Simulation summary

## BaSrTl4O4 (P2/m)
HSE06+D3(BJ) results
remark: doubtful: it includes the strain energy of another functional's geometry
ΔE_mix vs. R-3m SrTl2O2 and R-3m BaTl2O2: 5.664 meV atom⁻¹